Simulation summary

Crystal  Symmetry  Method  Remark  Enthalpy of mixing ΔH_mix from the P213 end members IrAsTe and IrAsSe [meV per atom]
rhombohedral ordered IrAsTe₀.₂₅Se₀.₇₅  R3, #146  LDA  doubtful: it includes the strain energy of another functional's geometry  21.51